DFT results

compound & space group & theory & remark & ω_max(Γ) [cm⁻¹] \\
\hline
MnPd5 & Cmmm & PBEsol & without LO-TO splitting & 224 \\